- trigonal ordered HfPtS1.5Se2.5 in P3m1, +2% uniaxial strain along [1-100], other dimensions held: r2SCAN+D3(BJ) calculated band gap 0.48 eV
- MnPt3O8 in R-3m: LDA+U calculated band gap 0.98 eV
- hexagonal Ba2PtCuSb2 in P-6m2, +3% biaxial strain in the (0001) plane: MN12-SX calculated band gap 0.00 eV
- orthorhombic Ta3ZnN in Cmcm, at 6 GPa: TM calculated band gap 0.00 eV
- cubic TaRuFeIn in F-43m: HSE12s calculated band gap 1.37 eV
- Zr3Pd4Sb4 in I-42m: DFT (LDA) calculated band gap 0.65 eV
- monoclinic ordered FeCoSi0.25Ge0.75 in Cm: DFT-HSE06 calculated band gap 0.00 eV
- tetragonal Ru4Ir5 in I4/mmm: GAM calculated band gap 0.00 eV
- monoclinic Hf2TeSeH2Br2 in Pm: DD-RSH-CAM calculated band gap 2.42 eV
- rhombohedral MoS2 in R-3m: HSE06+D3(BJ) calculated band gap 0.00 eV
- NaAuSe in Cmme: DFT-HSE06 calculated band gap 2.88 eV
- monoclinic ordered Rb0.5Li0.5HBrCl in C2, C2 order with 67% unlike pairs: TPSSh calculated band gap 5.66 eV
- hexagonal Ti3Co13 in P-6m2, at 8 GPa: PBEsol+DMFT calculated band gap 0.00 eV
- monoclinic ordered Mg0.5Zn1.5MnSSe2 in Cm, on the lattice of MgZn3Cd2S2Se4: DFT-r2SCAN calculated band gap 1.37 eV
- tetragonal BaLa2MgS5 in I4/mcm: DFT-HSE06 calculated band gap 2.31 eV
- orthorhombic CTe2 in Pbcn, +2.4% biaxial strain in the (001) plane, other dimensions held: DFT (LDA) calculated band gap 1.25 eV